According to AM05, Sr2AgBi (Fm-3m) (remark: doubtful: it includes the strain energy of another functional's geometry) has a relative energy E_rel vs. the P4/mmm (form 1) polymorph of -101.0 meV/atom.